Within LAK, Zr5Pb3 (space group P63/mcm) (r2SCAN structure) is found to have a ballistic conductance per area (across the (0001) plane) of 0.320 ×10¹⁵ S/m², a ballistic conductance per area (across the (10-10) plane) of 0.208 ×10¹⁵ S/m², a ballistic conductance per area (across the (11-20) plane) of 0.211 ×10¹⁵ S/m² and a ballistic conductance per area (across the (10-11) plane) of 0.291 ×10¹⁵ S/m².
NbVP (space group Pnma) (r2SCAN structure, axes b < a < c) was studied in r2SCAN + spin-orbit coupling, where its ballistic conductance per area (across the (001) plane) equals 0.562 ×10¹⁵ S/m², its ballistic conductance per area (across the (100) plane) equals 0.723 ×10¹⁵ S/m², its ballistic conductance per area (across the (010) plane) equals 0.611 ×10¹⁵ S/m², its ballistic conductance per area (across the (110) plane) equals 0.643 ×10¹⁵ S/m², its ballistic conductance per area (across the (101) plane) equals 0.662 ×10¹⁵ S/m² and its ballistic conductance per area (across the (011) plane) equals 0.605 ×10¹⁵ S/m².
Within HSE06 hybrid DFT, BaZn₅ (space group Cmcm) (r2SCAN structure, axes c < b < a) is found to have a ballistic conductance per area (across the (111) plane) of 0.421 ×10¹⁵ S/m².
Within HSE06 hybrid DFT, LiIr₃ (space group Imm2) (r2SCAN structure, axes a < c < b) is found to have a ballistic conductance per area (across the (111) plane) of 1.08 ×10¹⁵ S/m².
Within LAK, Zr₃O (space group R3̄c) (r2SCAN structure) is found to have a ballistic conductance per area (across the (0001) plane) of 0.282 ×10¹⁵ S/m², a ballistic conductance per area (across the (10-10) plane) of 0.156 ×10¹⁵ S/m², a ballistic conductance per area (across the (11-20) plane) of 0.154 ×10¹⁵ S/m² and a ballistic conductance per area (across the (10-11) plane) of 0.174 ×10¹⁵ S/m².
Within DFT (PBEsol), NbBe3 (space group R-3m) (r2SCAN structure) is found to have a ballistic conductance per area (across the (0001) plane) of 0.327 ×10¹⁵ S/m², a ballistic conductance per area (across the (10-10) plane) of 0.418 ×10¹⁵ S/m², a ballistic conductance per area (across the (11-20) plane) of 0.414 ×10¹⁵ S/m² and a ballistic conductance per area (across the (10-11) plane) of 0.415 ×10¹⁵ S/m².
Within HSE06 hybrid DFT, NbNiGe (space group Pnma) (r2SCAN structure, axes b < a < c) is found to have a ballistic conductance per area (across the (111) plane) of 0.334 ×10¹⁵ S/m².
La₃Pt₄Zn₄ (space group Immm) (r2SCAN structure, axes a < b < c) was studied in r2SCAN meta-GGA, where its ballistic conductance per area (across the (111) plane) equals 0.479 ×10¹⁵ S/m².
Within DFT (PBEsol), V₃B₄ (space group Immm) (remark: not checked against measurements) is found to have a ballistic conductance per area (across the (001) plane) of 0.756 ×10¹⁵ S/m², a ballistic conductance per area (across the (100) plane) of 0.925 ×10¹⁵ S/m², a ballistic conductance per area (across the (010) plane) of 0.816 ×10¹⁵ S/m², a ballistic conductance per area (across the (110) plane) of 0.830 ×10¹⁵ S/m², a ballistic conductance per area (across the (101) plane) of 0.918 ×10¹⁵ S/m² and a ballistic conductance per area (across the (011) plane) of 0.814 ×10¹⁵ S/m².
BaAl2Si2 (space group Pnma) (r2SCAN structure, axes b < a < c) was studied in r2SCAN + spin-orbit coupling (remark: its Fermi surface is small, so slight doping could change this greatly), where its ballistic conductance per area (across the (001) plane) equals 0.0230 ×10¹⁵ S/m², its ballistic conductance per area (across the (100) plane) equals 0.0348 ×10¹⁵ S/m², its ballistic conductance per area (across the (010) plane) equals 0.0553 ×10¹⁵ S/m², its ballistic conductance per area (across the (110) plane) equals 0.0528 ×10¹⁵ S/m², its ballistic conductance per area (across the (101) plane) equals 0.0310 ×10¹⁵ S/m² and its ballistic conductance per area (across the (011) plane) equals 0.0523 ×10¹⁵ S/m².
Within LAK, LaNi2In (space group Pmma) (r2SCAN structure, axes b < a < c) is found to have a ballistic conductance per area (across the (111) plane) of 0.446 ×10¹⁵ S/m².
HfGa (space group Pbcm) (r2SCAN structure, axes c < b < a) was studied in r2SCAN + spin-orbit coupling, where its ballistic conductance per area (across the (111) plane) equals 0.291 ×10¹⁵ S/m².
CaCu₄In (space group F4̄3m) (r2SCAN structure) was studied in HSE06 hybrid DFT, where its ballistic conductance per area (across the (001) plane) equals 0.627 ×10¹⁵ S/m², its ballistic conductance per area (across the (110) plane) equals 0.678 ×10¹⁵ S/m² and its ballistic conductance per area (across the (111) plane) equals 0.672 ×10¹⁵ S/m².
L12 VIr₃ was studied in r2SCAN meta-GGA (remark: not checked against measurements), where its ballistic conductance per area (across the (001) plane) equals 0.714 ×10¹⁵ S/m², its ballistic conductance per area (across the (110) plane) equals 0.689 ×10¹⁵ S/m², its ballistic conductance per area (across the (111) plane) equals 0.704 ×10¹⁵ S/m² and its ballistic conductance per area (mean over all planes) equals 0.699 ×10¹⁵ S/m².
Within r2SCAN meta-GGA, beta-NbPd₃ (space group Pmmn) (r2SCAN structure, axes c < a < b) is found to have a ballistic conductance per area (across the (111) plane) of 0.427 ×10¹⁵ S/m².
Within r2SCAN meta-GGA, YPt₂Si (space group Pnma) (r2SCAN structure, axes c < b < a) is found to have a ballistic conductance per area (across the (001) plane) of 0.346 ×10¹⁵ S/m², a ballistic conductance per area (across the (100) plane) of 0.247 ×10¹⁵ S/m², a ballistic conductance per area (across the (010) plane) of 0.361 ×10¹⁵ S/m², a ballistic conductance per area (across the (110) plane) of 0.299 ×10¹⁵ S/m², a ballistic conductance per area (across the (101) plane) of 0.310 ×10¹⁵ S/m² and a ballistic conductance per area (across the (011) plane) of 0.331 ×10¹⁵ S/m².